First-principles data

At the r²SCAN on HSE06 geometries level, the magnesium–vacancy complex (Mg_In–V_In) in bixbyite In2O3 (space group Ia-3) (charge -1, spin 1/2, on the In site with 6 O at a mean 2.18 Å and the In site with 6 O at a mean 2.19 Å, about C1 symmetry, nucleus: In with 6 O at 2.11 to 2.47 Å, 2.47 Å from the atom with the most spin) shows a ¹¹⁵In nuclear quadrupole coupling constant of 274 MHz and a spin density integrated over the atom's Voronoi cell of -0.002 electrons.
At the hybrid DFT (HSE06) level, rhenium substituting for gallium (Re_Ga) in InGaZnO4 (space group P2/m) (Ga and Zn ordered in rows, charge +3, spin 1/2, about Cs symmetry, nucleus: In with 6 O at 2.11 to 2.36 Å, 3.72 Å from the atom with the most spin, mean of 2 alike) (remark: the sign means little, as η is near 1) shows a ¹¹⁵In nuclear quadrupole coupling constant of 188 MHz and a η_EFG of 0.91.